Calculated properties

crystal & space group & case & functional & remark & result \\
\hline
Y$_{3}$Pd$_{2}$ & R-3, No. 148 & neutral H interstitial defect (H$_\text{i}$), 30-atom cell, Y-rich growth conditions & PBEsol & - & formation energy -0.95 eV \\
orthorhombic ReMo$_3$S$_6$Se$_2$ & Imm2 & Mo-site Ta (next to 6 S), 1 in 6 & LDA & - & density of states within about 0.4 eV of the Fermi level 0.170 states/eV per atom \\
ordered Rb$_{0.5}$K$_{3.5}$HClBr$_{2}$ & Cm, No. 8 & - & r²SCAN & doubtful & electron effective mass 0.85 m_e \\
(001) V$_{10}$Mn surface & C2/m, No. 12 & film thickness 14.6 Å & r2SCAN+rVV10 & - & density of states within about 0.2 eV of the Fermi level 1.404 states/eV per atom \\
α-cristobalite silicon(IV) oxide & - & neutral Si vacancy (VSi), calculated in a cell of 24 atoms & PBEsol+SOC & - & net spin moment of the cell 4 μB; largest spin moment on one atom 0.772 μB; largest orbital moment on one atom, in size 0.002 μB \\
TiWAl$_{6}$ & C2/m, No. 12 & Zr atom occupying a Ti lattice site (ZrTi), 1 out of 6 & PBEsol & - & substitution energy -0.07 eV \\
TaTi$_{3}$Si$_{4}$ & Cmc2$_{1}$, No. 36 & - & HSE06 & - & formation energy -0.76 eV/atom \\
Bi$_{3}$SbSe$_{3}$Te$_{3}$ & Cm, No. 8 & neutral F interstitial defect (F$_\text{i}$), 30-atom cell, chemical potentials of the pure elements & rVV10 & - & formation energy -1.93 eV \\
PtPdGe$_{4}$ & R-3m, No. 166 & Au atom occupying a Pt lattice site (AuPt), 1 out of 4 & r²SCAN & - & substitution energy 1.46 eV \\
ordered Rb$_{2}$KAs$_{0.25}$P$_{0.75}$ & Imm2, No. 44 & - & HSE06 & - & formation energy -0.23 eV/atom \\
Ni$_{9}$Sn$_{2}$Sb & P4/mmm, No. 123 & Au atom occupying a Ni lattice site (AuNi) (site 4 of 4), 1 out of 36 & LDA & doubtful: it includes the strain energy of another functional's geometry & substitution energy 0.90 eV \\
TaNb4VC3 & P3m1 & - & TM & - & density of states within about 0.4 eV of the Fermi level 0.477 states/eV per atom \\
CaMoO4 & P4/nbm & - & r²SCAN & doubtful & hole mass (harmonic mean over directions) 1.979 m_e \\
(100) BaLaNiRuO$_{6}$ surface & I-4, No. 82 & film thickness 8.3 Å & r2SCAN+rVV10 & - & magnetic moment 0.50 μB/atom \\
(001) perovskite zinc metagermanate surface & Pnma, No. 62 & film thickness 5.0 Å & LDA & - & electron affinity 5.04 eV \\
(010) CaY$_{5}$Se$_{6}$ surface & C2/m, No. 12 & film thickness 12.1 Å & r²SCAN & - & work function 2.75 eV \\